First-principles data

Task: estimate the rev-vdW-DF2 result for the loss of one O atom from adsorbed MoOBr to the Mo(111) surface, leaving MoBr* and O*.
Answer: Mo-O distance in the transition state (breaking bond) 2.96 Å, magnitude of the transition state's imaginary frequency (rigid slab) 101 cm-1, net Bader charge on the adsorbate in the transition state -1.38 e and zero-point correction to the forward barrier -0.02 eV